We ran r2SCAN on a Te substitutional on O (Te$_\text{O}$) in m-ZrO$_2$ (on the O site with 4 Zr neighbours at a mean 2.21 Å, net spin 1 μB at charge +5 and 0 μB at charge +4, in a metastable form at charge +5) (remark: it has rearranged away from the named sites; one charge is never the lowest (negative U); an unsure charge correction; the host also self-traps holes; such barriers missed their lab check, and real ones can be far lower) and found that its height of the crossing point above the initial-state minimum in the configuration coordinate diagram, hole capture at q = +4 is 0.10 eV and its activation barrier for capture of a hole at charge +4, Marcus model is 0.11 eV. We ran PBE0-D3(BJ)//ωB97X-D3(BJ) on the loss of O⁻ from GeOBr$_2$ on gas-phase electron attachment to leave neutral GeBr$_2$ (remark: not checked against measurements) and found that its thermodynamic threshold (T = 0 K) is 1.89 eV.